First-principles data

PBE0-1/3 predicts that AgLi4NBr2 in R-3m, #166 has a lowest q = 0 optical phonon frequency ν_opt (minus sign if imaginary) of 51.89 cm⁻¹. GGA-PBEsol predicts that epsilon-Bi2O3 in Pccn (+3% biaxial strain in the (100) plane) has a lowest q = 0 optical phonon frequency ν_opt (minus sign if imaginary) of 29.43 cm⁻¹, an ε_∞ (isotropic average) of 5.821 and a mean long-wavelength refractive index of 2.413. As measured, unstrained Bi2O3 (P21/c) has a refractive index of 2.45 (at 589 nm). LDA+SOC predicts that L12 MnPt3 has a theoretical bandgap of 0.00 eV. GGA-PBEsol predicts that intermetallic MnIr in Pmma, #51 has a magnetic moment per atom of 0.00 μB per atom. r2SCAN+SOC predicts that ZrZn2Ga in I4/mmm has a volume of 16.9 Å³ per atom. GGA-PBEsol predicts that intermetallic TaNb3W2Zn2 in I4mm, #107 has a density of states N(E) averaged over approximately E_F ± 0.4 eV of 0.524 states/eV per atom, a Voigt–Reuss–Hill shear modulus of 89.89 GPa, a Hill-averaged Young's modulus of 234.7 GPa, a highest Γ-point phonon frequency of the simulation cell of 243.1 cm⁻¹, an energy of mixing ΔE_mix (reference states: Nb2WZn and Ta2WZn, both in space group P4/mmm) of 0.328 meV atom⁻¹ and a ν (Hill average) of 0.305. rev-vdW-DF2 gives Pb2Te3 in R-3m a density of states N(E) averaged over approximately E_F ± 0.2 eV of 0.850 states/eV per atom. WC predicts that Zr2TiVN4 in P3m1 has a density of states N(E) averaged over approximately E_F ± 0.2 eV of 0.539 states/eV per atom. GGA-PBEsol predicts that intermetallic TaFeNiGa in I-4m2, #119 has a volume of 12.8 Å³ per atom. LMBJ predicts that CdAlGeN3 in P2_1, #4 has a m_h* (harmonic average over directions) of 1.298 mₑ. r²SCAN predicts that BeCu2SnSeS3 in P1, #1 has a volume of 19.1 Å³ per atom. PET-OMat-S (machine-learned potential) predicts that Zr2TiRh3 in P4/mmm has an E_form of -0.75 eV atom⁻¹. optPBE-vdW predicts that In2BNP2 in Cm, #8 (same cell size and shape as Ga2BNP2) has a density of states N(E) averaged over approximately E_F ± 0.2 eV of 0.043 states/eV per atom. rVV10 predicts that CaRu2GeAs in I4mm (+1% biaxial strain in the (100) plane) has a volume of 19.1 Å³ per atom. PET-MAD-S 1.6 (machine-learned potential) gives Ba4Cd2Sb3P in Cm, #8 (same cell size and shape as Ba4Zn2Sb3P) a lowest q = 0 optical phonon frequency ν_opt (minus sign if imaginary) of 32.09 cm⁻¹. DD-RSH-CAM predicts that B4P3N in Imm2, #44 has a theoretical bandgap of 0.88 eV. HSE predicts that NaBe4As3 (sodium beryllium arsenide) in R-3m, #166 (remark: doubtful: it includes the strain energy of another functional's geometry) has an E_form of -0.30 eV atom⁻¹. LDA gives intermetallic WCoPt in Imm2, #44 a volume of 13.2 Å³ per atom. AM05 predicts that CrZnSn2O6 (chromium zinc tin oxide) in R3, #146 has a magnetic moment per atom of 0.34 μB per atom. r²SCAN predicts that NbNi8 in I4/mmm has a lowest q = 0 optical phonon frequency ν_opt (minus sign if imaginary) of 164.6 cm⁻¹. HSE predicts that CdIn2O4 in P-42m has a theoretical bandgap of 2.17 eV. GGA-PBEsol gives Zr2PdGe (zirconium palladium germanide) in P4/mmm, #123 (remark: without LO-TO splitting) an ω_max(Γ) of 220 cm⁻¹. r²SCAN gives Mg2ZrO4 (magnesium zirconium oxide) in Imma, #74 a static k value of 13.0. TASK gives Li2Ta2SeS3 in P3m1, #156 (+1.5% [1-100] uniaxial strain) a theoretical minimum direct band gap of 1.451 eV. HSE12s predicts that intermetallic Mg2Sc2Cd3Zn in P-4m2, #115 has a density of states N(E) averaged over approximately E_F ± 0.2 eV of 0.328 states/eV per atom. HSE06+BSE gives Rb2AuCl in R-3m an exciton binding energy (lowest direct state) of 1.308 eV and an excitation energy of the lowest-lying bright excitonic state of 2.196 eV. r²SCAN predicts that chalcopyrite MgSiP2 in I-42d has an E_form of -0.53 eV atom⁻¹. vdW-DF3-opt1 predicts that CsNaTe (cesium sodium telluride) in P-6m2, #187 has a m_h* (harmonic average over directions) of 0.596 mₑ, a Voigt–Reuss–Hill shear modulus of 8.41 GPa, a Hill-averaged Young's modulus of 21.37 GPa, a c11 of 34.77 GPa and a c12 of 16.50 GPa. r²SCAN predicts that CdHg4Se2Te3 in R3m has a volume of 33.0 Å³ per atom. MACE-MPA-0 (machine-learned potential) gives intermetallic ScZrZn2 in Fm-3m, #225 a bulk elastic modulus of 77 GPa. MACE-MPA-0 (machine-learned potential) gives intermetallic ZrAuZn2 in Fm-3m, #225 a lowest q = 0 optical phonon frequency ν_opt (minus sign if imaginary) of 90.85 cm⁻¹. HSE predicts that Sn2Sb2Te3Se2 in Cm has a volume of 31.7 Å³ per atom.